Simulation summary

At the r²SCAN level, an O atom (neighbours Zn at 1.84 Å (which has 3 O), Zn at 1.97 Å (5 O), In at 2.08 Å (5 O); 2.98 Å from the defect) at an O vacancy holding one H (charge +1; as H on metal; the missing O was bonded to 2 In, 1 Ga and 1 Zn; nearest metals Ga at 1.7 Å, In at 2.4 Å, Zn at 2.6 Å, In at 2.8 Å and Zn at 3.2 Å) in amorphous InGaZnO4 (remark: not checked against measurements; a learned potential made the glass; without the cell's charged background, about 0.2 eV higher per unit of positive charge; with the core hole its sign may differ) shows a ΔEB(O 1s, initial state) with respect to the pristine-film O average of -0.25 eV and an initial-state O 1s core-level shift (CLS) from the same atom's binding energy in the pristine structure of 0.43 eV.